formula	symmetry	system	functional	remark	result
YLuPBiO<sub>8</sub>	I-4m2	-	PBEsol	doubtful	average high-frequency dielectric constant 4.466; long-wavelength refractive index n<sub>∞</sub> averaged over polarisation directions 2.113
Pd4AgAu3	R-3m	-	r2SCAN	-	formation energy -0.09 eV per atom
Ba2Zn2SiAl	P-6m2	-	PET-MAD-S 1.6 (machine-learned potential)	-	C<sub>44</sub> 22.79 GPa; Hill-averaged Poisson ratio 0.281; v<sub>L</sub> (polycrystal) 3.781 km/s; speed of sound (shear waves, polycrystal) 2.086 km/s; θ<sub>D</sub> from the mean sound velocity 227.3 K
Zr<sub>2</sub>N<sub>2</sub>O	I4/mmm	-	WC	doubtful	m<sub>e</sub>* 0.32 mₑ
PbZrO<sub>4</sub>	I4<sub>1</sub>/a	-	PBEsol	-	volume per atom 12.1 Å^3/atom
SnTa<sub>4</sub>C<sub>2</sub>P	P-6m2	-	MACE-MPA-0 (machine-learned potential)	-	VRH shear modulus G 112.3 GPa; Young's modulus (Voigt–Reuss–Hill average) 288.0 GPa; C<sub>11</sub> 378.5 GPa; C<sub>12</sub> 142.1 GPa; C<sub>13</sub> 153.6 GPa; C<sub>33</sub> 328.8 GPa
Al<sub>2</sub>Cu<sub>2</sub>S<sub>3</sub>Te	C2	biaxial ε<sub>∥</sub> = +0.75%, (100) plane	PBEsol	without LO-TO splitting	ω<sub>max</sub>(Γ) 417 cm^-1
Y6Ge3SeS2	C2/m	-	PET-OMAD-S (machine-learned potential)	-	bulk modulus B<sub>0</sub> 75 GPa